DFT results

Task: estimate the LDA result for the (100) Ga$_4$InAs$_5$ surface [Imm2, #44] (6.2 Å film).
Answer: electron affinity 4.83 eV

Task: estimate the PBE result for H substituting for O in alpha-Al2O3 [R-3c] (1 in 24).
Answer: substitution energy 7.98 eV

Q: What does PBE give for P$_{O}$ (3-fold site) in TiMgO$_3$ [C2/m, #12] (1 in 18)?
A: The calculated widest gap near the Fermi level is 1.531 eV and the calculated gap between filled and empty levels is 0.095 eV.
When undoped TiMgO3 (R-3) is measured, the band gap is 3.7 eV (298 K).

Q: What does PBE give for GeSi$_3$ [P1, #1]?
A: The calculated widest gap near the Fermi level is 0.538 eV and the calculated gap between filled and empty levels is 0.538 eV.

Q: What does PBEsol give for Ga$_{Pb}$ in orthorhombic PbF$_2$ (1 in 8)?
A: The net spin moment of the cell is 1 μB and the largest spin moment on one atom is 0.399 μB.

Task: estimate the PBE+D3(BJ) result for a neutral Mg-on-Cd antisite in Mg3CdO4 [Pm-3m] (32-atom cell, from the pure elements) (remark: doubtful: it includes the strain energy of another functional's geometry).
Answer: defect formation energy -4.62 eV

Q: What does PW91 give for Sn$_{In}$ (site 4 of 5) in AlIn$_5$N$_6$ [Cm, #8] (1 in 15) (remark: doubtful: it includes the strain energy of another functional's geometry)?
A: The substitution energy is 0.48 eV.

Task: estimate the HSE06 result for a sheet of Si$_3$As$_2$P.
Answer: electron affinity 3.55 eV

Q: What does PBEsol give for RuMo [P$\bar{6}$m2, #187]?
A: The density of states within about 0.4 eV of the Fermi level is 0.941 states/eV per atom.

Q: What does WC give for the (001) In$_2$PtSr surface [Cmcm, #63] (3.9 Å film) (remark: doubtful)?
A: The density of states within about 0.2 eV of the Fermi level is 1.147 states/eV per atom.

Q: What does PBEsol give for Ag$_{Mg}$ (next to 4 S) in Mg$_6$S$_4$TeSe [P3, #143] (5.56% Ag)?
A: The lattice constant a is 7.207 Å, the lattice constant c is 6.568 Å, the mean distance from the doped site to its 4 nearest neighbours is 2.518 Å and the change in volume per atom is -0.046 %.

Q: What does PBE give for the (110) FeRu surface [Pm$\bar{3}$m, #221] (8.4 Å film)?
A: The surface energy is 2.30 J/m².